DFT results

At the AK13 level, AlGa$_{3}$P$_{4}$ (P3m1, trigonal) shows a computed smallest valence-to-conduction band gap at the same k-point of 2.441 eV. According to PET-OMat-S (machine-learned potential), Mn$_{2}$FeZn (F$\bar{4}$3m, cubic) (remark: without LO-TO splitting) has an ω$_{max}$(Γ) of 276 cm-1. At the HSE06 level, Y3Ir2Pd (P4/mmm) shows a V/N of 20.3 Å^3/atom. At the r2SCAN level, PtCuAl2 (Fm-3m) (remark: without LO-TO splitting) shows an ω$_{max}$(Γ) of 298 cm-1. According to MS-PBEl, V$_{3}$C$_{4}$ (Immm, orthorhombic) has a V/N of 8.1 Å^3/atom. According to HSE06, CdHg$_{2}$ZnS$_{4}$ (P3m1, trigonal) has a computed electronic band gap of 1.20 eV. According to PET-OMAD-S (machine-learned potential), Pb$_{6}$CdTe$_{7}$ (I4/mmm, tetragonal) has a VRH shear modulus G of 20.23 GPa, a Hill-averaged Young's modulus of 52.26 GPa, a C11 of 68.31 GPa, a C12 of 48.48 GPa, a C13 of 8.08 GPa and a C33 of 110.4 GPa. According to HSE06, Rh4AgLi (Pmmm) has a density of electronic states g(E) within roughly 0.2 eV on either side of the Fermi level of 0.653 states/eV per atom.